First-principles data

Formula & Space group & Case & Method & Remark & Result \\
\hline
PtPdSi2 & Pmn21 & +1.6% biaxial strain in the (100) plane & SCAN & - & D(E) averaged from about 0.2 eV below to about 0.2 eV above E$_{F}$ 0.237 states/eV per atom \\
rhombohedral Sb & #166 & sheared by +2.25% between the [0001] and [1-100] axes & GGA-PBEsol & doubtful: the k-mesh, or the interpolation on it, may be too coarse & D(E) averaged from about 0.2 eV below to about 0.2 eV above E$_{F}$ 0.093 states/eV per atom \\
Ba2CuCl4I2 & I4/mmm & - & GGA-PBEsol & - & D(E) averaged from about 0.2 eV below to about 0.2 eV above E$_{F}$ 0.240 states/eV per atom; highest spin magnetic moment among all atomic sites 0.046 μB; spin polarisation in the vicinity of the Fermi level -3.41 % \\
cubic Sn$_{5}$C$_{3}$ & #215 & - & GGA-PBEsol & - & D(E) averaged from about 0.2 eV below to about 0.2 eV above E$_{F}$ 0.261 states/eV per atom; G$_{H}$ 36.36 GPa; VRH Young's modulus 96.08 GPa; elastic stiffness coefficient c$_{11}$ 128.1 GPa; elastic stiffness coefficient c$_{12}$ 70.37 GPa; elastic stiffness coefficient c$_{44}$ 42.43 GPa \\
CaCu5-type LaNi5 & P6/mmm & - & PW91 & - & D(E) averaged from about 0.2 eV below to about 0.2 eV above E$_{F}$ 0.944 states/eV per atom; spin polarisation in the vicinity of the Fermi level -33.77 %; highest spin magnetic moment among all atomic sites 0.334 μB \\
trigonal GaAlNAs & #156 & sheared by +3% between the [0001] and [1-100] axes & GGA-PBE & - & D(E) averaged from about 0.2 eV below to about 0.2 eV above E$_{F}$ 0.144 states/eV per atom; E$_{strain}$ 1.970 meV/atom; shearing stress 1.219 GPa \\
rhombohedral InAlNSb & #160 & with the lattice vectors of InGaNSb & SCAN & - & D(E) averaged from about 0.2 eV below to about 0.2 eV above E$_{F}$ 0.214 states/eV per atom \\
B2 CoFe & Pm-3m & - & LDA & - & D(E) averaged from about 0.2 eV below to about 0.2 eV above E$_{F}$ 0.937 states/eV per atom; average Fermi velocity 3.093 10⁵ m/s; spin polarisation in the vicinity of the Fermi level -64.96 %; G$_{H}$ 100.5 GPa; VRH Young's modulus 266.0 GPa; elastic stiffness coefficient c$_{11}$ 323.6 GPa \\
cubic InAlO$_{3}$ & #221 & - & r²SCAN & - & D(E) averaged from about 0.2 eV below to about 0.2 eV above E$_{F}$ 0.169 states/eV per atom \\
orthorhombic WGeSi & #65 & -1.2% isotropic strain within the (001) plane & GGA-PBEsol & - & D(E) averaged from about 0.2 eV below to about 0.2 eV above E$_{F}$ 0.173 states/eV per atom \\
orthorhombic PdAuSn$_{8}$ & #21 & +1.6% strain applied along the [010] axis & GGA-PBE & doubtful & D(E) averaged from about 0.2 eV below to about 0.2 eV above E$_{F}$ 0.428 states/eV per atom \\
delta-TaN & #225 & - & SCAN & - & D(E) averaged from about 0.2 eV below to about 0.2 eV above E$_{F}$ 0.393 states/eV per atom; average Fermi velocity 10.06 10⁵ m/s \\
rhombohedral WPtS$_{4}$ & #160 & - & GGA-PBE & - & D(E) averaged from about 0.2 eV below to about 0.2 eV above E$_{F}$ 0.471 states/eV per atom \\
monoclinic KBTe$_{2}$ & #8 & under 5 GPa & GGA-PBEsol & - & D(E) averaged from about 0.2 eV below to about 0.2 eV above E$_{F}$ 0.321 states/eV per atom; average Fermi velocity 5.413 10⁵ m/s \\
rhombohedral Hf$_{2}$Ta$_{2}$NbC$_{5}$ & #166 & - & rSCAN & - & D(E) averaged from about 0.2 eV below to about 0.2 eV above E$_{F}$ 0.244 states/eV per atom \\
orthorhombic CaSn & #63 & +2% strain applied along the [001] axis & WC & - & D(E) averaged from about 0.2 eV below to about 0.2 eV above E$_{F}$ 0.495 states/eV per atom; E$_{strain}$ 2.512 meV/atom; σ (uniaxial, tension positive) 1.249 GPa \\
orthorhombic VWO$_{5}$ & #38 & - & r²SCAN & - & D(E) averaged from about 0.2 eV below to about 0.2 eV above E$_{F}$ 0.217 states/eV per atom; spin polarisation in the vicinity of the Fermi level 84.98 %; highest spin magnetic moment among all atomic sites 0.716 μB \\
Pb2ZrNbO6 & P4mm & - & LDA & - & D(E) averaged from about 0.2 eV below to about 0.2 eV above E$_{F}$ 0.281 states/eV per atom \\
trigonal In$_{3}$N$_{2}$As & #156 & - & LDA & - & D(E) averaged from about 0.2 eV below to about 0.2 eV above E$_{F}$ 0.162 states/eV per atom \\
NbS2 & P42/mnm & - & GGA-PBE & - & D(E) averaged from about 0.2 eV below to about 0.2 eV above E$_{F}$ 0.525 states/eV per atom \\
orthorhombic ScTi$_{3}$O$_{4}$ & #65 & - & GGA-PBEsol & - & D(E) averaged from about 0.2 eV below to about 0.2 eV above E$_{F}$ 0.528 states/eV per atom \\
rhombohedral ZrTaSiN & #160 & - & r²SCAN & - & D(E) averaged from about 0.2 eV below to about 0.2 eV above E$_{F}$ 0.231 states/eV per atom; average Fermi velocity 3.708 10⁵ m/s \\
hcp Ag & - & relaxed from hcp & r²SCAN & - & D(E) averaged from about 0.2 eV below to about 0.2 eV above E$_{F}$ 0.266 states/eV per atom; average Fermi velocity 14.43 10⁵ m/s \\
tetragonal PbTi$_{2}$ZrO$_{6}$ & #123 & - & GGA-PBE & - & D(E) averaged from about 0.2 eV below to about 0.2 eV above E$_{F}$ 0.322 states/eV per atom \\